Calculated properties

r2SCAN with half a core hole predicts that an O atom (neighbours Ga at 1.88 Å (which has 4 O), In at 2.13 Å (5 O), In at 2.20 Å (5 O), In at 2.59 Å (4 O); 2.74 Å from the defect) at an O vacancy (charge 0; the missing O was bonded to 2 In and 1 Zn; nearest metals In at 2.0 Å, Zn at 2.1 Å, In at 2.6 Å, In at 2.7 Å and Ga at 3.4 Å) in amorphous 3:1:1 indium-gallium-zinc oxide (remark: such values missed their lab check; a learned potential made the glass; it may ionize in a larger cell) has an O K-edge onset energy relative to that of the same atom in the defect-free cell of -0.65 eV and an O K-edge XAS centroid shift vs. the same atom in the defect-free structure of -0.41 eV.
r2SCAN with half a core hole gives an O atom (neighbours Ga at 1.86 Å (which has 4 O), Zn at 2.02 Å (4 O), Zn at 2.08 Å (4 O), Zn at 2.17 Å (4 O); 2.56 Å from the defect) at an O vacancy (charge +2; the missing O was bonded to 1 In and 2 Ga; nearest metals Ga at 2.4 Å, Zn at 2.7 Å, Ga at 2.7 Å, In at 2.8 Å and Zn at 2.8 Å) in amorphous InGaZnO<sub>4</sub> quenched at 3 K/ps (remark: such values missed their lab check; a learned potential made the glass) an O K-edge onset energy relative to that of the same atom in the defect-free cell of -0.40 eV and an O K-edge XAS centroid shift vs. the same atom in the defect-free structure of -0.06 eV.